Calculated properties

RPBE ΔSCF on r2SCAN+rVV10 geometries gives a surface Cu atom (bonded to 9 Cu, and to 2 C of the adsorbate; 0.2 Å above the adsorbate-free surface's top heavy atom) beside the adsorbed product of the step C5H5* → C5H4* + H* (earlier: Cp is adsorbed alone) on bare Cu(111) (coverage 1.14 per nm²) (remark: its lab check passed, but had no case like this; the product may have lower forms) a Cu 2p3/2 binding energy (referenced to the Fermi level, calibrated to one measured line) of 932.57 eV and a copper 2p3/2 core-electron binding energy shift (ΔCEBE) from the same level in the substrate of -0.24 eV.